Computed values

At the r2SCAN+rVV10 level, the reaction HfCl4 → HfCl3* + Cl* at a full inhibitor layer of benzoic acid (bound by PhCOOH → C7H5O2* + ½ H2; 2.0 per nm²), less one molecule per cell, on clean W(110) (supercell area of 1.48 nm²) (remark: not checked against measurements) shows a TS energy relative to separated reactants of -3.10 eV, an activation energy Ea referenced to the adsorbed state of 0.44 eV, a transition-state energy difference between the inhibited and uninhibited surfaces (inhibited − uninhibited, each at its best site) of -0.08 eV and a reaction energy from the separated reactants to the adsorbed products of -3.14 eV.
At the rev-vdW-DF2//r2SCAN+rVV10 level, the reaction HfCl4 → HfCl3* + Cl* at a full inhibitor layer of octylphosphonic acid (bound by OctPO3H2 + OH* → PC8H17O3* + H* + H2O; 5.0 per nm²) on a-HfO2 slab with 6.7 surface OH per nm² (supercell area of 1.19 nm²) (remark: not checked against measurements; from a constrained structure, not a true saddle; one patch of a glass that a learned potential made; the reference layer relaxed to a lower form) shows a TS energy relative to separated reactants of 3.52 eV, an activation energy Ea referenced to the adsorbed state of 3.84 eV and a transition-state energy difference between the inhibited and uninhibited surfaces (inhibited − uninhibited, each at its best site) of 5.28 eV.
According to optB88-vdW//r2SCAN+rVV10, the reaction Ru(EtCp)2 → C14H17Ru* + H* (by C-H scission; Ru(EtCp)2 = bis(ethylcyclopentadienyl)ruthenium) at a full inhibitor layer of phenylphosphonic acid (bound by PhPO3H2 → PC6H6O3* + ½ H2; 1.9 per nm²), less one molecule per cell, on clean Ru(0001) (supercell area of 1.57 nm²) (remark: not checked against measurements) has a TS energy relative to separated reactants of -1.15 eV, an activation energy Ea referenced to the adsorbed state of 0.15 eV, a transition-state energy difference between the inhibited and uninhibited surfaces (inhibited − uninhibited, each at its best site) of 0.53 eV and a reaction energy from the separated reactants to the adsorbed products of -1.86 eV.
According to optB88-vdW//r2SCAN+rVV10, the reaction [C6H6N]* + NiCp2 → C5H5* + [C6H6N]Ni(C5H5) (NiCp2 = bis(cyclopentadienyl)nickel) at a full inhibitor layer of aniline (bound by aniline → C6H6N* + ½ H2; 5.4 per nm²) on clean Cu(111) (supercell area of 1.48 nm²) (remark: not checked against measurements; a surface atom is drawn up, over an unknown barrier; from a constrained structure, not a true saddle) has a TS energy relative to separated reactants of 2.12 eV and an activation energy Ea referenced to the adsorbed state of 2.66 eV.
At the rev-vdW-DF2//r2SCAN+rVV10 level, the reaction [C6H6N]* + MoOCl4 → Cl* + [C6H6N]MoOCl3 at a full inhibitor layer of aniline (bound by aniline → C6H6N* + ½ H2; 4.5 per nm²) on clean TiN (100) facet (supercell area of 1.78 nm²) (remark: not checked against measurements; other bonds change too; the top may be a constrained point on the way into the layer) shows a TS energy relative to separated reactants of 0.05 eV.